Computed values

## GaAs, zinc-for-gallium substitution, charge state -1, free-carrier scattering neglected, defect concentration 1 × 10²⁰ cm⁻³, T = 300 K, RTA
HSE06 (partly with r2SCAN force constants) + T-matrix and Boltzmann transport results
remark: the same calculation in r2SCAN missed its lab check on dopants that give free carriers; the defect's scattering is probably a little low; the change in the bonds probably reaches beyond the atoms calculated
phonon frequency (below which 50% of the heat is carried): 1.7 THz
phonon mean free path (below which 50% of the heat is carried): 230 nm

## 4H-SiC (space group P63mc), Hf on C's site, 4H polytype, hexagonal (h) C site, charge +2, Hf relaxed off the site, like an interstitial beside a vacancy, no free-carrier scattering, 1e20 defects/cm³, 300 K, relaxation-time approximation
r2SCAN + T-matrix and Boltzmann transport results
remark: this method missed its lab check on dopants that give free carriers; the defect's scattering is probably a little low
phonon frequency (below which 50% of the heat is carried): 2.1 THz
phonon mean free path (below which 50% of the heat is carried): 1300 nm

## β-Si3N4 (space group P63/m), vacancy on Si's site, charge -4, no free-carrier scattering, 1e20 defects/cm³, 300 K, relaxation-time approximation
HSE06 (partly with r2SCAN force constants) + T-matrix and Boltzmann transport results
remark: the same calculation in r2SCAN missed its lab check on dopants that give free carriers; the defect's scattering is probably a little low; this method makes the pure crystal's conductivity far too high; a lower structure may have been missed; this charge state may not be the stable one
phonon frequency (below which 50% of the heat is carried): 2.7 THz
phonon mean free path (below which 50% of the heat is carried): 410 nm

## zinc-blende GeSi (space group F-43m, #216), iron interstitial, ordered structure, neutral defect with 2 unpaired electrons, defect concentration 1×10²⁰ cm⁻³, T = 300 K, RTA
r2SCAN + T-matrix and Boltzmann transport results
remark: this method missed its lab check; leaves out scattering by the defect's spin or reorientation; the real, disordered material conducts heat much less well
phonon frequency (below which 50% of the heat is carried): 1.7 THz
phonon mean free path (below which 50% of the heat is carried): 800 nm

## Si, molybdenum interstitial, uncharged defects at 1E20/cm3, 300 K, relaxation-time approx.
HSE06 (partly with r2SCAN force constants) + T-matrix and Boltzmann transport results
remark: the same calculation in r2SCAN missed its lab check; from a small supercell, whose images affect the defect strongly
phonon frequency (below which 50% of the heat is carried): 1.4 THz
phonon mean free path (below which 50% of the heat is carried): 1600 nm

## bixbyite In2O3, calcium-for-indium substitution, 1 × 10²⁰ cm⁻³ defects in the -1 charge state on C2 indium sites, relaxation time approximation at 300 K, excluding phonon scattering by free carriers
r2SCAN + T-matrix and Boltzmann transport results
remark: this method missed its lab check on dopants that give free carriers; the defect's scattering is probably a little low
phonon frequency (below which 50% of the heat is carried): 1.5 THz
phonon mean free path (below which 50% of the heat is carried): 120 nm

## Ge, hydrogen interstitial, charge state -1, free-carrier scattering neglected, defect concentration 1 × 10²⁰ cm⁻³, T = 300 K, RTA
r2SCAN + T-matrix and Boltzmann transport results
remark: this method missed its lab check on dopants that give free carriers
phonon frequency (below which 50% of the heat is carried): 1.2 THz
phonon mean free path (below which 50% of the heat is carried): 630 nm

## wurtzite AlN (space group P63mc), vacancy on N's site, charge +3, no free-carrier scattering, 1e20 defects/cm³, 300 K, relaxation-time approximation
HSE06 (partly with r2SCAN force constants) + T-matrix and Boltzmann transport results
remark: the same calculation in r2SCAN missed its lab check on dopants that give free carriers; the defect's scattering is probably a little low; a lower structure may have been missed; this charge state may not be the stable one
phonon frequency (below which 50% of the heat is carried): 3.1 THz
phonon mean free path (below which 50% of the heat is carried): 600 nm

## ZnO, sodium-for-zinc substitution, charge state -1, free-carrier scattering neglected, defect concentration 1 × 10²⁰ cm⁻³, T = 300 K, RTA
PBEsol (partly with r2SCAN force constants) + T-matrix and Boltzmann transport results
remark: the same calculation in r2SCAN missed its lab check on dopants that give free carriers; the defect's scattering is probably a little low
phonon frequency (below which 50% of the heat is carried): 1.9 THz
phonon mean free path (below which 50% of the heat is carried): 130 nm

## C (space group Fd-3m, #227), boron at a substitutional site, RTA solution at 300 K, charge-neutral centers with 1 unpaired electron, N_def = 1×10^20 cm^-3
r2SCAN + T-matrix and Boltzmann transport results
remark: this method missed its lab check; leaves out scattering by the defect's spin or reorientation; the change in the bonds probably reaches beyond the atoms calculated; rough, as its electronic state depends on the k-points; the force constants are rough; sensitive to a small gap between the defect's levels
phonon frequency (below which 50% of the heat is carried): 9.9 THz
phonon mean free path (below which 50% of the heat is carried): 560 nm

## α-Ga2O3 (space group R-3c), As on O's site, charge -1, no free-carrier scattering, 1e20 defects/cm³, 300 K, relaxation-time approximation
r2SCAN + T-matrix and Boltzmann transport results
remark: this method missed its lab check on dopants that give free carriers; the defect's scattering is probably a little low
phonon frequency (below which 50% of the heat is carried): 2.5 THz
phonon mean free path (below which 50% of the heat is carried): 40 nm

## GaN, tungsten-for-gallium substitution, charge state +3, free-carrier scattering neglected, defect concentration 1 × 10²⁰ cm⁻³, T = 300 K, RTA
PBEsol (partly with r2SCAN force constants) + T-matrix and Boltzmann transport results
remark: the same calculation in r2SCAN missed its lab check on dopants that give free carriers; the defect's scattering is probably a little low; from a small supercell, whose images affect the defect strongly
phonon frequency (below which 50% of the heat is carried): 1.7 THz
phonon mean free path (below which 50% of the heat is carried): 1100 nm